[PET-MAD-S 1.6 (machine-learned potential)] In4AsP2Sb (space group P-42m, no. 111): volume per atom = 28.5 Å3/atom
[PBEsol] (11-20) Cd2STe surface (space group P3m1, no. 156), t_film = 4.3 Å: ionization potential = 5.79 eV
[LDA] Hg2AsI (space group R3m), Se substituting for I, 1 in 7: density of states within about 0.4 eV of the Fermi energy = 0.100 states/eV per atom
[r2SCAN] (11-20) ZnCdS2 surface (space group R3m, no. 160), t_film = 11.8 Å: CBM depth below vacuum = 3.95 eV
[HSE06+D3(BJ)] ZnMgBr4 (space group P2/m, no. 10): calculated band-gap energy = 4.62 eV
[PBEsol] Fe4HfSc (space group F-43m, no. 216), neutral Sc vacancy (VSc), 24 atoms per supercell: mean radial shift ⟨Δr⟩ of the defect's first neighbours (negative if inward) = -0.039 Å, max. displacement of host atoms = 0.213 Å
[PBE] (100) TiHfN surface (space group Pmn21, no. 31), t_film = 7.8 Å: density of states within about 0.2 eV of the Fermi energy = 0.809 states/eV per atom
[PBEsol] (100) Ti2ZrHf3N6 surface (space group C2/m, no. 12), t_film = 9.4 Å: density of states within about 0.2 eV of the Fermi energy = 0.387 states/eV per atom
[PBEsol] NbTaN2 (space group P-6, no. 174), neutral Ta vacancy (VTa) (3-fold site), 36 atoms per supercell: mean radial shift ⟨Δr⟩ of the defect's first neighbours (negative if inward) = 0.034 Å, max. displacement of host atoms = 0.034 Å
[PBE] (001) ZrAs2 surface (space group Pnma, no. 62), t_film = 4.5 Å (remark: doubtful: it includes the strain energy of another functional's geometry): surface energy per unit area = 1.00 J m⁻²
[LDA] PbGeCTe (space group P3m1): density of states within about 0.2 eV of the Fermi energy = 0.230 states/eV per atom, mean Fermi velocity ⟨v_F⟩ = 12.80 10⁵ m/s
[r2SCAN] Si5GeN8 (space group Pm): a-axis length = 7.659 Å, b-axis length = 2.933 Å, lattice constant c = 7.685 Å
[PBE+D3(BJ)] W2MoS6 (space group Cm): volume per atom = 17.3 Å3/atom
[revPBE+D3] GaAlP2 (space group P3m1), (11-20) surface, 5.8 Å film: ionization potential = 5.67 eV
[r2SCAN+rVV10] TiSSe (space group R3m, no. 160): mean Fermi velocity ⟨v_F⟩ = 1.927 10⁵ m/s
[HSE06@PBE] Bi3SbS3Te3 (space group Pm, no. 6), 2D form, layer count 2: calculated minimum direct band gap = 0.825 eV
[PET-OMAD-S (machine-learned potential)] Sn3GaIn2 (space group I-4m2, no. 119): highest zone-center phonon frequency of the computed cell = 152.0 1/cm
[rigid-ion Morse (force field)] (10-10) Ni2MgO3 surface (space group P-3m1, no. 164), t_film = 5.1 Å: surface energy per unit area = 2.82 J m⁻²
[SevenNet-l3i5 (machine-learned potential)] RhK2F6 (space group P-3m1, no. 164): volume per atom = 15.8 Å3/atom
[LDA] Mg2GeSiN4 (space group Pc, no. 7): calculated largest gap near E_F = 3.574 eV, calculated electronic gap between occupied and empty levels = 3.574 eV
[r2SCAN] Nb3TaP4 (space group Pmm2, no. 25): calculated band-gap energy = 0.00 eV
[PBE] Sn2CuAu (space group R3, no. 146), neutral Cu vacancy (VCu) (site 1 of 3), 24 atoms per supercell: density of states within about 0.4 eV of the Fermi energy = 0.381 states/eV per atom
[PBE0] ZnHgTe2 (space group P3m1, no. 156), neutral Te-on-Hg antisite (TeHg), 36 atoms per supercell (remark: doubtful: the step to a band edge, which was taken from another method's bands, may not hold here): calculated largest gap near E_F = 1.659 eV, calculated electronic gap between occupied and empty levels = 1.659 eV
[LDA] SnGeBi4Te8 (space group Cm) (remark: doubtful: it includes the strain energy of another functional's geometry): E_f = -0.19 eV atom⁻¹